Crystal & Space group & Theory & Result \\
\hline
In2AlBi3 & Cm, No. 8 & optB88-vdW & volume 30 Å³ per atom \\
Ba2SrNiO4 & C2/c & r2SCAN+rVV10 & net moment 0.2 μB per atom \\
Pb7SnS8 & Fm-3m, No. 225 & DFT (r2SCAN) & lattice constant a 11.91 Å; density 7.175 g/cm³; mean distance to the nearest neighbour 2.966 Å \\
GaVO4 (gallium orthovanadate) & Fd-3m, No. 227 & r2SCAN+D3(BJ)-ATM & static permittivity 11 \\
Ru2CuAl3 & Cmmm & PET-OMat-S (machine-learned potential) & volume 13 Å³ per atom \\
GeAl2O4 & Ama2, No. 40 & DFT (PBEsol) & volume 14 Å³ per atom \\
AgNiIn2Bi2 & F222, No. 22 & DFT (PBEsol) & volume 22 Å³ per atom \\
CaIr2O6 & P-31m, No. 162 & DFT (PBEsol) & lowest optical phonon at the zone centre (negative if imaginary) 157.1 cm⁻¹ \\